{"formula": "uncovered (111) face of CoSi2 with a terminal silicon–cobalt–silicon trilayer", "case": "surface Co atom (bonded to 7 Si, and to Si of the adsorbate; 0.4 Å below the adsorbate-free surface's top heavy atom) beside intact adsorbed SiH2(NMe2)2, coverage 0.91 per nm²", "xc": "PBEsol ΔSCF on r2SCAN+rVV10 geometries", "remark": "its lab check passed, but had no case like this; partly dissociated, with a bond stretched by over 18%", "Co 2p3/2 BE shift from the substrate signal [eV]": 0.09}
{"formula": "bare (0001)-oriented cobalt surface", "case": "surface Co atom (bonded to 9 Co, and to O of the adsorbate; 0.1 Å above the adsorbate-free surface's top heavy atom; one of 5 alike) beside the adsorbed product of the step MoO2Cl2 → MoOCl2* + O*, coverage 1.19 per nm²", "xc": "PBEsol ΔSCF on r2SCAN+rVV10 geometries", "remark": "its lab check passed, but had no case like this; the product may have lower forms; about the mean of a spin-split line", "Co 2p3/2 BE shift from the substrate signal [eV]": 0.02}